Computed values

According to r2SCAN on HSE06 geometries, Cl on O's site next to interstitial O in monoclinic ZrO2 (P21/c) (charge -2, spin 1/2, on the O site with 3 Zr at a mean 2.09 Å, about C1 symmetry, nucleus: Zr with 7 O at 2.05 to 2.28 Å, 5.63 Å from the atom with the most spin) (remark: hardly checked against measurements for such a metal; the orbital term is left out, and may be large; the isotropic part lacks core polarization; in a test radical the isotropic part was over 25% off the all-electron value) has a Zr-91 spin-dipolar hyperfine constant A_dip (A∥ = A_iso + 2A_dip) of 0.29 MHz.